{"compound": "Ni-Cu compound NiCu5", "space_group": "C2/m", "system": "(100) surface plane, 6.1 Å film", "method": "DFT (PBEsol)", "mean distance to the nearest neighbour [Å]": 2.479, "distance between the film's outermost nuclei [Å]": 4.058, "shortest distance between two atoms [Å]": 2.472}